Calculations on Sc-doped rutile TiO₂ with 2 Sc replacing Ti and 1 O vacancy per 8 formula units (lowest arrangement found, (110) film clamped to the lattice of IrO2, space group Imm2, the ideal rutile cell's axes a ≤ b) with LDA (remark: not checked against measurements; for one orientation of the dopants; the film keeps a shear from its dopants' order) yield a lattice constant a of 4.502 Å, a lattice constant b of 4.502 Å and a lattice constant c of 3.141 Å.